r2SCAN predicts that In3AuO6 (P-1) (at 2 GPa) has an onset of strong absorption (10 per μm) of 2.808 eV, a reflectance at 589 nm of 19.93 %, a refractive index at 589 nm of 2.613, an extinction coefficient at 589 nm of 0.011, a refractive index at 193 nm of 1.968 and an extinction coefficient at 193 nm of 0.781.